According to a mean-field microkinetic model on r2SCAN+rVV10//rev-vdW-DF2 (worse than guessing on published processes), molybdenum deposition on the (321) face of Mo by thermal ALD cycles of (η⁵-C5H5)Mo(CO)2(NO)/O2/H2 (doses: 10 Pa for 2 s then 100 Pa for 10 s then 100 Pa for 10 s, with 5 s purges) (remark: this model missed its lab check; every site acts as a step edge in the model; the model has no sink for the precursor's carbon, so any that stays limits growth; saturation is unsure, as dense layers rebuild the surface; self-limited growth, with solid MoO2 favoured) has a net Mo loading per cycle at T = 300 °C of 3.4 atoms/nm².